Computed values

| Crystal | Space group | System | Functional | Remark | Result |
|---|---|---|---|---|---|
| Mo2TaCN2 | P-6m2, hexagonal | - | GAM | doubtful: it includes the strain energy of another functional's geometry | enthalpy of formation 0.02 eV atom⁻¹ |
| AlTa6Ti8 | R-3, rhombohedral | (10-11)-oriented surface, 11.8 Å film | HSE06 hybrid DFT | - | computed band gap 0.00 eV |
| NiPt3 | R-3m, rhombohedral | (11-20)-oriented surface, 8.2 Å film | DFT (PBEsol) | - | computed band gap 0.00 eV |
| Al4CuAg2 | Imm2, orthorhombic | (110)-oriented surface, 11.3 Å film | HSE06 hybrid DFT | - | work function φ 4.30 eV |
| gold(III) phosphate | C2/c, monoclinic | - | N12 | doubtful: it relaxed to a cell whose proportions differ from the given one's by over 8% | harmonic average of the effective mass of holes over crystal directions 2.219 m0; VRH shear modulus G 16.34 GPa; Young's modulus (Voigt–Reuss–Hill average) 41.14 GPa; Poisson's ratio (Hill) 0.259; speed of sound (longitudinal, polycrystalline) 3.045 km s⁻¹; polycrystalline transverse sound velocity 1.737 km s⁻¹ |
| SnB2TiO6 | R-3 | V substituting for Ti, 1 in 4 | HSE06 hybrid DFT | doubtful | computed largest spacing between adjacent energy levels near the Fermi level 1.900 eV |
| Sn2Pd4La | I4/mcm, tetragonal | - | r2SCAN+D3(BJ)-ATM | - | N(E) within ~0.4 eV of EF 0.461 states/eV per atom |
| MoAl2O6 | P4_2/mnm, tetragonal | - | r2SCAN meta-GGA | - | harmonic average of the effective mass of holes over crystal directions 1.706 m0 |